{"compound": "RuO2 (ruthenium oxide)", "space_group": "P4_2/mnm", "system": "neutral interstitial C atom (C_i), 24-atom supercell", "method": "DFT-LDA", "density of states within about 0.4 eV of the Fermi level [states/eV per atom]": 0.494}
{"compound": "Sm-type Li", "system": "substitutional Sc (Sc_Li) (site 2 of 2), 1/48 substitution", "method": "vdW-DF-cx", "density of states within about 0.4 eV of the Fermi level [states/eV per atom]": 0.520}
{"compound": "NaLiMn2S4 (sodium lithium manganese sulfide)", "space_group": "Pmm2", "system": "As replacing S (As_S) (site 1 of 4), 25% As substitution", "method": "GGA-PBEsol", "remark": "not the ground state", "density of states within about 0.4 eV of the Fermi level [states/eV per atom]": 0.325, "spin polarisation near the Fermi level [%]": -14.07, "net spin moment of the cell [μB]": 6.461, "largest spin moment on one atom [μB]": 3.235}
{"compound": "Hf4ZrNbN6 (hafnium zirconium niobium nitride)", "space_group": "P3m1", "system": "neutral Nb on the Hf site (Nb_Hf) (site 3 of 4), 36-atom supercell", "method": "GGA-PBE", "density of states within about 0.4 eV of the Fermi level [states/eV per atom]": 0.328}
{"compound": "NbMo2S6 (niobium molybdenum sulfide)", "space_group": "Cm", "method": "optB88-vdW", "remark": "doubtful", "density of states within about 0.4 eV of the Fermi level [states/eV per atom]": 0.353}
{"compound": "Si4C3Ge", "space_group": "Pm", "system": "B replacing C (B_C) (site 3 of 3), 16.7% B substitution", "method": "SCAN", "density of states within about 0.4 eV of the Fermi level [states/eV per atom]": 0.064}
{"compound": "TaNbW2S4Se4", "space_group": "P-6m2", "method": "DFT-LDA", "density of states within about 0.4 eV of the Fermi level [states/eV per atom]": 0.405}
{"compound": "ordered NbS0.5Se1.5", "space_group": "P3m1", "system": "neutral vacant Nb site (Va_Nb) (next to 6 Se), 24-atom supercell", "method": "GGA-PBE", "density of states within about 0.4 eV of the Fermi level [states/eV per atom]": 0.578}
{"compound": "NaTl-type LiGa", "method": "rev-vdW-DF2", "density of states within about 0.4 eV of the Fermi level [states/eV per atom]": 0.195}
{"compound": "SnSi4C3Ge2", "space_group": "P3m1", "method": "GFN1-xTB (tight binding)", "density of states within about 0.4 eV of the Fermi level [states/eV per atom]": 0.112, "shear modulus (Hill average) [GPa]": 50.55, "Young's modulus (Hill average) [GPa]": 132.1, "elastic constant C11 [GPa]": 181.1, "elastic constant C12 [GPa]": 68.26, "elastic constant C13 [GPa]": 72.91}
{"compound": "WTaO4 (tungsten tantalum oxide)", "space_group": "P-42_1m", "system": "neutral vacant W site (Va_W), 24-atom supercell", "method": "SCAN", "density of states within about 0.4 eV of the Fermi level [states/eV per atom]": 0.287}
{"compound": "β-Bi2Pd", "system": "neutral Bi on the Pd site (Bi_Pd), biaxially strained by -1.2% in the (001) plane, cell of 27 atoms", "method": "rev-vdW-DF2", "density of states within about 0.4 eV of the Fermi level [states/eV per atom]": 0.467}